Simulation summary

bare TiN(100) substrate compared with an amorphous Si₃N₄ substrate exposing 4.3 NH₂ and 4.3 NH sites per nm², initial uptake of RuO4 after the inhibitor trimethoxy(phenyl)silane (100 Pa; a layer with a one-molecule gap in each cell wherever it stays), under 10 Pa of precursor
functional: transition-state theory on rev-vdW-DF2//r2SCAN+rVV10 (no better than guessing on published processes)
remark: this method missed its lab check on sticking probabilities; first steps on ideal surfaces, not a film's selectivity; one patch of a glass that a learned potential made; the slab has a lower form; this approach missed its lab check on selectivity; uptake on TiN(100) may be too high
log10 of the uptake rate on TiN(100) over that on Si3N4 (150 °C): 9.5
log10 of the uptake rate on TiN(100) over that on Si3N4 (250 °C): 9.0